DFT results

| crystal | space group | system | functional | remark | result |
|---|---|---|---|---|---|
| CaZnAsI | R-3m | - | rev-vdW-DF2 | - | hole mass (harmonic mean over directions) 0.279 m_e |
| C12H12N2Se2 | P-1 | at 3 GPa | r²SCAN+rVV10 | doubtful | hole mass (harmonic mean over directions) 1.463 m_e |
| Sr3GeO | Pnma | +0.75% biaxial strain in the (001) plane | r2SCAN | - | hole mass (harmonic mean over directions) 0.203 m_e; energy relative to the unstrained cell 0.759 meV/atom; mean in-plane stress, positive in tension 0.702 GPa |
| GaS | R3̄m | +2% (101̄0) biaxial strain | vdW-DF | - | hole mass (harmonic mean over directions) 0.594 m_e |
| CaMgMo₂N₆ | P1 | - | SCAN | - | hole mass (harmonic mean over directions) 1.141 m_e |
| PbBr₂ | R3̄m | - | LDA | doubtful | hole mass (harmonic mean over directions) 1.116 m_e |
| C₈H₆S₂ | P2₁/c | - | r²SCAN+D3(BJ) | doubtful | hole mass (harmonic mean over directions) 4.064 m_e |
| SiGeO₄ | I4̄ | - | HSEsol | doubtful | hole mass (harmonic mean over directions) 4.617 m_e |
| AgAlSe2 | Pna21 | - | r2SCAN | - | hole mass (harmonic mean over directions) 0.556 m_e |
| HfGeSi₂O₈ | Pm | - | mTASK | - | hole mass (harmonic mean over directions) 1.580 m_e |
| 1T-HfSe2 | P-3m1 | +3% uniaxial strain along [1-100] | HLE17 | - | hole mass (harmonic mean over directions) 0.317 m_e |
| C₁₀H₁₈Br₂N₄S₂Sn | P1̄ | -2.4% [010] uniaxial strain | r²SCAN+D3(BJ) | doubtful: the cells may differ in a second way, such as a distortion that only some of them made, so their differences needn't come from the stated change | hole mass (harmonic mean over directions) 3.505 m_e; energy relative to the unstrained cell -0.545 meV/atom |
| C₄H₆N₆S₃ | C2/c | - | LDA | - | hole mass (harmonic mean over directions) 1.900 m_e |
| CsK₃S₂ | I4̄2d | - | PBEsol | - | hole mass (harmonic mean over directions) 2.658 m_e; energy relative to the P-4m2 order -3.750 meV/atom |
| Pb₂AgCuS₂F₂ | P4̄m2 | - | AM05 | - | hole mass (harmonic mean over directions) 0.780 m_e |
| C₁₆H₆F₄N₂O₂ | P2₁/c | external pressure of 2 GPa | LDA | doubtful | hole mass (harmonic mean over directions) 3.683 m_e |
| Na₂BaMnP₂O₈ | P3̄m1 | - | r2SCAN | doubtful | hole mass (harmonic mean over directions) 3.489 m_e |
| MgNiSn₂O₆ | R3 | - | PBEsol | doubtful | hole mass (harmonic mean over directions) 8.889 m_e |
| InSeBr | P6₃mc | - | PBEsol+D3 | - | hole mass (harmonic mean over directions) 0.892 m_e |
| ScHI2 | R3m | - | r²SCAN+D3(BJ) | - | hole mass (harmonic mean over directions) 1.190 m_e |
| NbVO₅ | P4/nmm | +1% [001] uniaxial strain | PBEsol | - | hole mass (harmonic mean over directions) 2.077 m_e |
| Ir2SbAsS2 | P21 | +4.5% shear strain between [100] and [010] | PBEsol | doubtful | hole mass (harmonic mean over directions) 0.474 m_e |
| TlNiAlF₆ | P312 | +1.2% (0001) biaxial strain | r2SCAN | doubtful | hole mass (harmonic mean over directions) 8.817 m_e |
| C₄H₁₂Si | Pnma | external pressure of 6 GPa | LDA | - | hole mass (harmonic mean over directions) 1.321 m_e |